Simulation summary

When the silicon–tellurium complex (Si_Ga–Te_P) in GaP (charge +1, spin 1/2, about C3v symmetry, nucleus: P with 4 Ga at 2.36 Å, 5.52 Å from the atom with the most spin, mean of 3 alike) is calculated with DD-PBE0 on HSE06 geometries (remark: this charge is never the stable one), the integrated spin magnetization in the atom's Voronoi volume is 0.011 electrons.

When BaTiO3 perovskite with 4 Ba→K and 4 Ti→Nb substitutions per 8 formula units (one SQS realization, σ = 0, space group Cc) is calculated with r²SCAN+rVV10 (remark: not checked against measurements), the O character of the VBM is 0.99, the niobium character of the conduction-band-edge states is 0.67, the titanium character of the conduction-band-edge states is 0.25 and the oxygen character of the conduction-band-edge states is 0.07.

We ran optB88-vdW on rev-vdW-DF2 geometries on an ordered monolayer of the thiol C11H24OS (R-SH → RS* + H*, R = 11-hydroxyundecyl, H* on a surface anion) on clean AlN(10-10) surface (molecular coverage 4.32 nm⁻², 2 per periodic cell) (remark: this kind of calculation missed its lab check; such changes were mostly too negative) and found that its vacuum level shift ΔE_vac on coating, excluding band bending is -0.36 eV.

We ran r²SCAN+rVV10 on Ca on Pb's site in rock-salt PbSe (Fm-3m) and found that its Bader charge of the Ca atom in charge state 0 is 1.50 e.

When the oxidative addition of Si2H6 to Rh(hfac)(CO) in the gas phase, giving Rh(SiH3)2(hfac)(CO) (hfac: hexafluoroacetylacetonate) is calculated with r²SCAN-D4//ωB97X-D3(BJ) (remark: the same calculation in ωB97M-V missed its lab check on transition metals' reaction enthalpies; the bond is only partly broken in the product), the heat of reaction ΔH at 298 K is -228.7 kJ/mol.

When the conversion of adsorbed CH3C(CH2)O and adsorbed oxygen into adsorbed CH3C(CH)O and adsorbed OH on W(110) is calculated with optB88-vdW//rev-vdW-DF2 (remark: not checked against measurements), the reaction energy relative to isolated adsorbed species, without coadsorbate interactions is 0.78 eV.

We ran r²SCAN+rVV10//rev-vdW-DF2 on the reaction NH3* → NH2* + H* on Rh(111) precovered with 3.0 PF3 per nm² (1.01 nm² cell) (remark: the same calculation in rev-vdW-DF2 missed its lab check on clean surfaces' barriers; the slab's lower magnetic state isn't used) and found that its barrier height from the adsorbed reactant to the transition state is 1.43 eV, its reverse activation barrier from the separately adsorbed products is 1.30 eV and its E_TS(covered) − E_TS(clean), both relative to the gas phase is -0.08 eV.

When GaSb (F-43m) with Zn on 3.12% of the Ga sites (5.5×10²⁰ cm⁻³) (periodic array of neutral dopants, at the undoped r2SCAN+rVV10 lattice, no spin-orbit coupling) is calculated with LAK on r²SCAN geometries (remark: the same calculation in HSE06 missed its lab check), the Burstein–Moss shift of the undoped host at the same hole concentration in the rigid-band approximation is 0.471 eV, the optical effective mass m*_opt (undoped host, rigid bands, same hole concentration) is 0.325 m_0 and the unscreened plasma energy of the undoped host in the rigid-band approximation at the same hole concentration is 1.53 eV.

We ran harmonic transition-state theory on RPBE//rev-vdW-DF2 on the reaction Si3H8* → SiH3SiH2SiH2* + H* on Ru/Si-terminated CsCl-type RuSi(110) precovered with 3.1 PF3 per nm² (0.97 nm² cell) and found that its log10 of the reactive sticking coefficient at 300 °C, neglecting site blocking by the layer is -7.4.

When the band of the Hf-N stretch of NH2 bonded to Hf (mixed with the rock of NH2 bonded to Hf; one mode per cell) at the reacting site after the step O-HfI3* + NH3 → O-HfI2(NH2)* + HI (earlier: HfI4 binds at O-H and loses I as HI) on α-cristobalite SiO2(101) with 4.9 single silanols per nm² (1.6 nm² cell) is calculated with rev-vdW-DF2 (remark: not checked against measurements; the product may have lower forms), the IR intensity per cell with the field normal to the surface is 0.1 km/mol.

We ran LAK on r²SCAN geometries on In-site-doped InSb (F-43m) with 4.5×10²⁰ Sn atoms per cm³ (3.12% of that sublattice) (periodic impurity array (q = 0), undoped r2SCAN+rVV10 latt. params., w/o SOC) (remark: not checked against measurements) and found that its free electrons per dopant is 1.

We ran RPBE on r²SCAN geometries on Cd_i migration in Ta5N6 (P63/mcm, no. 193) (remark: not checked against measurements; may be a little too low, as the path may rely on the cell's periodic images) and found that its in-plane migration barrier, (001) plane is 4.04 eV, its upper-bound activation energy for migration in three dimensions is 7.91 eV and its highest saddle-point energy along the Cd diffusion path relative to bulk Cd is 8.72 eV.

When the band of the antisymmetric Si-N stretch of N bonded to Hf and two Si (one mode per cell) at the reacting site before the step N-HfCl3* + N2H4 → N-HfCl2(NHNH2)* + HCl (earlier: HfCl4 binds at N-H and loses Cl as HCl) on (0001)-oriented β-Si3N4 with 6.0 NH2 and 6.0 NH surface species per nm² (supercell cross-section 1.5 nm²) is calculated with rev-vdW-DF2, the average interatomic distance in the bonds that stretch is 1.714 Å.

We ran rev-vdW-DF2//r²SCAN+rVV10 on the reaction 1/2 N2(g) → N(surface) on bare buckled-dimer Si(100), p(2×2) cell, following nitrogen adsorption to 1.7 × 10¹⁴ cm⁻² (1.18 nm^2 surface supercell) (remark: r2SCAN+rVV10 missed its lab check on metals; a rebuilt layer, which a real surface needn't reach) and found that its ΔE_r averaged over coverage from 0 to this value is -1.16 eV.

When one Mg atom on free-standing monolayer 1T-PtSe2 with one Pt vacancy is calculated with r²SCAN+rVV10 (remark: this method missed its lab check; may not be converged), the ΔE_TS for atom permeation, referenced to the gas-phase atom is -1.31 eV, the energy at the through-sheet saddle point with respect to bulk magnesium is 0.51 eV and the transition-state energy for passing through the sheet, relative to an adatom on the pristine sheet is -0.33 eV.

We ran ωB97X-D3(BJ) on gaseous Pt(CO)2(thf)⁺ (doublet, cation of: dicarbonyl(tetrahydrofuran)platinum) and found that its zero-point energy is 3.686 eV.